Simulation summary

formula & space group & functional & result & expt. \\
\hline
orthorhombic Ge$_{2}$Hf$_{4}$IrOs & Amm2 & r2SCAN & atomic volume 18.3 Å^3/atom & - \\
Li2NiPtO4 & P2/m & r²SCAN+U & maximum local moment m$_{max}$ 1.68 Bohr magnetons; saturation magnetic polarisation J$_{s}$ 0.00 T; ferromagnetic stabilization energy relative to the lowest competing magnetic order -3 meV per magnetic atom & - \\
ZrAl & P-6m2 & r2SCAN & E$_{f}$ -0.47 eV/atom & ZrAl (Cmcm): formation enthalpy = -85 kJ/mol \\
tetragonal CsNi$_{2}$Te$_{2}$ & I4/mmm & r2SCAN & mass density 6.20 g/cm³; E$_{compound}$ − E$_{competing}$ phases 50 meV atom⁻¹; atomisation energy per atom 3.37 eV/atom; density of states at the Fermi level 0.74 per eV per atom & - \\
tetragonal BeEu$_{3}$N$_{2}$O & P4/mmm & r2SCAN & maximum local moment m$_{max}$ 6.67 Bohr magnetons; saturation magnetic polarisation J$_{s}$ 2.20 T; absolute value of the spin polarization at E$_{F}$ 83 %; ferromagnetic stabilization energy relative to the lowest competing magnetic order 9 meV per magnetic atom & - \\
tetragonal AlO$_{4}$Sb & P$\bar{4}$2$_{1}$m & r2SCAN & net magnetic moment μ 0.00 μ_B/atom & - \\
monoclinic LiNaO$_{6}$V$_{2}$ & C2 & r2SCAN & mass density 2.93 g/cm³; E$_{compound}$ − E$_{competing}$ phases 11 meV atom⁻¹; atomisation energy per atom 5.42 eV/atom & - \\
monoclinic F$_{3}$FeMgO & Cc & r²SCAN+U & maximum local moment m$_{max}$ 3.83 Bohr magnetons; saturation magnetic polarisation J$_{s}$ 0.00 T; ferromagnetic stabilization energy relative to the lowest competing magnetic order -190 meV per magnetic atom & - \\
hexagonal Ir$_{3}$La$_{7}$ & P6$_{3}$mc & r2SCAN & E$_{f}$ -0.64 eV/atom & - \\
monoclinic Mn$_{2}$O$_{4}$Rb$_{3}$ & C2 & r²SCAN+rVV10 & maximum local moment m$_{max}$ 3.57 Bohr magnetons; saturation magnetic polarisation J$_{s}$ 0.00 T; ferromagnetic stabilization energy relative to the lowest competing magnetic order -157 meV per magnetic atom & - \\
Ba3(BO3)2 & Cmc21 & r2SCAN & computed electronic band gap 3.37 eV & - \\
orthorhombic C$_{2}$MnO$_{5}$ & Fdd2 & PBE & computed electronic band gap 2.62 eV & - \\
(SOF3)(BF4) & R3m & r²SCAN+D4 & computed electronic band gap 5.58 eV & - \\
orthorhombic CuIrS$_{3}$ & Cmc2$_{1}$ & r²SCANh & computed electronic band gap 1.15 eV & - \\
rhombohedral Fe$_{2}$O$_{4}$Zn & R3m & PBE & maximum local moment m$_{max}$ 3.60 Bohr magnetons; saturation magnetic polarisation J$_{s}$ 0.00 T; ferromagnetic stabilization energy relative to the lowest competing magnetic order -79 meV per magnetic atom & Fe2O4Zn (Fd-3m): ordered moment = 4 μB (for Fe, 4.2 K); Fe2O4Zn (cubic spinel, Fd-3m): saturation magnetisation = 0.289 T (film, nanostructure, 298 K, as-sputtered in 27 mTorr O2, nanocrystalline, cation-disordered) \\
CuV2Se4 & Fd-3m & PBE & maximum local moment m$_{max}$ 1.57 Bohr magnetons; saturation magnetic polarisation J$_{s}$ 0.25 T; absolute value of the spin polarization at E$_{F}$ 96 %; ferromagnetic stabilization energy relative to the lowest competing magnetic order 12.3 meV per magnetic atom & - \\
cubic AlCu$_{3}$Pt$_{4}$ & Im$\bar{3}$m & r2SCAN & mass density 15.31 g/cm³; atomisation energy per atom 5.20 eV/atom; density of states at the Fermi level 0.20 per eV per atom & - \\
monoclinic Cl$_{4}$S$_{2}$Te$_{2}$Zr$_{3}$ & P2 & HSEsol & computed electronic band gap 0.67 eV & - \\
BiMnO(AsO4) & P-1 & r²SCAN+rVV10 & computed direct band gap 2.09 eV & - \\
tetragonal CoNaO$_{4}$Rb$_{2}$ & I$\bar{4}$2m & PBE & atomic volume 20.3 Å^3/atom & - \\
orthorhombic Se$_{5}$TeW$_{3}$ & Cmc2$_{1}$ & r²SCAN+rVV10 & mass density 9.18 g/cm³; E$_{compound}$ − E$_{competing}$ phases 15 meV atom⁻¹; atomisation energy per atom 5.09 eV/atom & - \\
monoclinic Cs$_{3}$O$_{18}$Sb$_{5}$Zn$_{4}$ & C2 & r²SCAN+rVV10 & atomic volume 17.6 Å^3/atom & - \\
trigonal Cl$_{8}$Ni$_{3}$ & P$\bar{3}$m1 & r2SCAN & net magnetic moment μ 0.00 μ_B/atom & - \\
orthorhombic N$_{3}$TaTh & Pnma & r2SCAN & highest Γ-point phonon frequency without LO–TO splitting 883 cm⁻¹ & - \\